Computed values

Task: estimate the SevenNet-0 (machine-learned potential) result for rhombohedral ordered Sc0.5Ga0.5N (R-3m, #166).
Answer: V/N 10.6 Å³/atom

Q: What does PBE+D3 give for monoclinic ordered Ge2.5Si0.5N4 (Pm, #6)?
A: The calculated max. energy gap near EF is 2.583 eV and the calculated HOMO-LUMO gap is 2.583 eV.

Task: estimate the DFT (PBEsol) result for a (001) slab of NiSi (~8 Å thick).
Answer: density of states within about 0.2 eV of the Fermi energy 0.472 states/eV per atom

Task: estimate the SevenNet-0 (machine-learned potential) result for the Co_Mo^{0} defect in cubic ordered Mo0.5W0.5Co2 (F-43m, #216) (24-atom host supercell, chemical potentials taken from the elemental phases).
Answer: formation energy 0.71 eV

Task: estimate the DFT (PBE) result for a (11-20)-oriented surface of δ-WN (8.5 Å thick film).
Answer: density of states within about 0.2 eV of the Fermi energy 0.501 states/eV per atom

Task: estimate the MEAM (force field) result for L10 PdNi (P4/mmm) (remark: without LO-TO splitting).
Answer: highest optical phonon frequency at Γ 244 1/cm

Q: What does PBE+D3(BJ) give for monoclinic ordered W0.5Mo0.5Te2 (Pm, #6)?
A: The density of states within about 0.4 eV of the Fermi energy is 0.334 states/eV per atom.

Task: estimate the PBE+D3(BJ) result for a 2D sheet of trigonal BiI3 (P-31m, #162) (1L nanosheet).
Answer: heat of formation -0.72 eV/atom

Task: estimate the RPBE result for LuYIr6B3C (P-6m2).
Answer: heat of formation -0.49 eV/atom

Task: estimate the DFT (PBE) result for a (11-20)-oriented surface of trigonal GaAlNAs (P3m1, #156) (5.4 Å thick film).
Answer: surface formation energy 0.36 J m-2

Q: What does DFT (PBE) give for triclinic Te2Se (P1, #1)?
A: The V/N is 32.2 Å³/atom.

Task: estimate the MACE-MPA-0 (machine-learned potential) result for the Rh_Co^{0} defect in tetragonal RhCoAl2 (P4/mmm, #123) (32-atom host supercell, chemical potentials taken from the elemental phases).
Answer: formation energy -0.96 eV

Q: What does PET-OMat-S (machine-learned potential) give for orthorhombic Ti2TaNi2PdGe3 (Amm2, #38)?
A: The bulk elastic modulus is 162 GPa.

Task: estimate the rev-vdW-DF2 result for a sheet of Sn4SeS3 (Pm) (2 layers).
Answer: harmonic mean of the directional hole effective masses 0.243 m_e

Q: What does PET-OMat-S (machine-learned potential) give for NbSTe (R3m) (remark: doubtful: it includes the strain energy of another functional's geometry)?
A: The heat of formation is -0.71 eV/atom.

Q: What does DFT (PBEsol) give for the O_C defect in monoclinic TaNb2CN2 (C2, #5) (at a (100) biaxial strain of +2.4% (ordered structure's axes), site fraction 1/4)?
A: The density of states within about 0.4 eV of the Fermi energy is 0.284 states/eV per atom.

Task: estimate the DFT (PBEsol) result for tetragonal ordered PbHf0.5Ti0.5O3 (I4/m, #87).
Answer: heat of formation -2.53 eV/atom

Task: estimate the TPSS result for a 2D sheet of SnPtSSe3 (remark: doubtful).
Answer: E_vac − E_CBM 4.77 eV

Q: What does DFT (PBEsol) give for In2GaSb3 (P3m1) (under +2% of biaxial strain in the (0001) plane ({111} on the underlying cubic axes))?
A: The a is 4.607 Å and the unit-cell edge length c is 10.95 Å.

Q: What does HSE06 hybrid DFT give for WMoO6 (P4cc)?
A: The calculated max. energy gap near EF is 1.794 eV and the calculated HOMO-LUMO gap is 1.794 eV.

Q: What does PBE+D3 give for Si substituting for P in BP (I-4m2) (under +1.6% of biaxial strain in the (001) plane, 1 in 16)?
A: The substitution energy is 1.66 eV.

Q: What does HSE06@PBE give for orthorhombic TlGaAlP3 (Imm2, #44)?
A: The calculated smallest direct gap is 1.419 eV.

Q: What does r2SCAN meta-GGA give for monoclinic ordered Ta0.5Nb0.5Bi (Pc, #7) (remark: doubtful: it includes the strain energy of another functional's geometry)?
A: The ΔE_mix vs. I41md NbBi and I41md TaBi is -2.622 meV per atom.

Task: estimate the DFT-LDA result for a (010)-oriented surface of orthorhombic ordered Hf0.5Zr0.5Si (Pmc2_1, #26) (5.2 Å thick film) (remark: doubtful: it includes the strain energy of another functional's geometry).
Answer: surface formation energy 2.61 J m-2